Computed values

| formula | symmetry | case | theory | result |
|---|---|---|---|---|
| CsPb(CO3)F | P-6m2 | holes | HSE06 + spin-orbit coupling | Seebeck coefficient α for a doping density of 1e+18/cm³ at 300 K 526 μV/K; Seebeck coefficient α for a doping density of 1e+19/cm³ at 300 K 330 μV/K; Seebeck coefficient α for a doping density of 1e+20/cm³ at 300 K 153 μV/K; Seebeck coefficient α for a doping density of 1e+21/cm³ at 300 K 41 μV/K |
| CaNb2O6 | Pbam | electrons | HSE06 + spin-orbit coupling | Seebeck coefficient α for a doping density of 1e+18/cm³ at 300 K -494 μV/K; Seebeck coefficient α for a doping density of 1e+19/cm³ at 300 K -298 μV/K; Seebeck coefficient α for a doping density of 1e+20/cm³ at 300 K -126 μV/K; Seebeck coefficient α for a doping density of 1e+21/cm³ at 300 K -35 μV/K |
| thallium metaphosphate | P21/c | p-type conduction | HSE06 + spin-orbit coupling | Seebeck coefficient α for a doping density of 1e+18/cm³ at 300 K 753 μV/K; Seebeck coefficient α for a doping density of 1e+19/cm³ at 300 K 554 μV/K; Seebeck coefficient α for a doping density of 1e+20/cm³ at 300 K 357 μV/K; Seebeck coefficient α for a doping density of 1e+21/cm³ at 300 K 165 μV/K |
| K2Li(NH2)3 | P42/m | electron carriers | r2SCAN + spin-orbit coupling | Seebeck coefficient α for a doping density of 1e+18/cm³ at 300 K -410 μV/K; Seebeck coefficient α for a doping density of 1e+19/cm³ at 300 K -219 μV/K; Seebeck coefficient α for a doping density of 1e+20/cm³ at 300 K -72 μV/K |